Calculations on an ultrathin sheet of Ge2PBr (under an in-plane biaxial strain of +2.4%) with DFT (LDA) yield an ionization potential of 5.86 eV.